DFT results

beta-N4Si3, Ag-on-Si substitution, charge -2, spin 1/2, about Cs symmetry, nucleus: N with 3 Si at 1.72 to 1.75 Å, 4.58 Å from the atom with the most spin by DD-PBE0 on HSE06 geometries → isotropic ¹⁴N hyperfine coupling a 5.72 MHz, axial ¹⁴N hyperfine coupling b (A∥ = a + 2b) 1.57 MHz, quadrupole coupling eQVzz/h of ¹⁴N -2.25 MHz, net spin on the atom (in its Voronoi cell) 0.028 electrons
wurtzite GaN (space group P6_3mc, no. 186), Ge–vacancy defect pair (Ge_Ga–V_N), charge +1, spin 1/2, about C3v symmetry, nucleus: N with 1 Ge at 1.92 Å and 3 Ga at 1.97 Å, 1.92 Å from the atom with the most spin, mean of 3 alike by DD-PBE0 on HSE06 geometries → isotropic ¹⁴N hyperfine coupling a 23.6 MHz, axial ¹⁴N hyperfine coupling b (A∥ = a + 2b) 3.33 MHz, quadrupole coupling eQVzz/h of ¹⁴N 0.94 MHz, net spin on the atom (in its Voronoi cell) 0.067 electrons
wurtzite AlN (space group P63mc), Ge on Al's site next to a vacancy of N, charge -1, spin 1/2, about Cs symmetry, nucleus: N with 4 Al at 1.89 to 1.98 Å, 1.98 Å from the atom with the most spin, mean of 2 alike by r²SCAN on HSE06 geometries (remark: this charge is never the stable one; in a test radical the isotropic part was over 25% off the all-electron value) → isotropic ¹⁴N hyperfine coupling a 19.5 MHz, axial ¹⁴N hyperfine coupling b (A∥ = a + 2b) 1.41 MHz
h-BN, Be–Si defect pair (Be_B–Si_B), at the measured lattice, charge +1, spin 1/2, about C1 symmetry, nucleus: N with 3 B at 1.43 to 1.46 Å, 2.44 Å from the atom with the most spin by HSE06 hybrid DFT → isotropic ¹⁴N hyperfine coupling a 1.88 MHz, axial ¹⁴N hyperfine coupling b (A∥ = a + 2b) 2.59 MHz, quadrupole coupling eQVzz/h of ¹⁴N -0.51 MHz, field-gradient asymmetry η 0.58, net spin on the atom (in its Voronoi cell) 0.050 electrons, net s spin on the atom (in its PAW sphere) 0.001 electrons
sinoite (N2OSi2), C–P defect pair (C_N–P_Si), charge -1, spin 1/2, about C1 symmetry, nucleus: N with 2 Si at 1.68 to 1.70 Å and 1 P at 1.86 Å, 1.86 Å from the atom with the most spin by r²SCAN on HSE06 geometries (remark: this charge is never the stable one; in a test radical the isotropic part was over 25% off the all-electron value) → isotropic ¹⁴N hyperfine coupling a 85.1 MHz, axial ¹⁴N hyperfine coupling b (A∥ = a + 2b) 8.83 MHz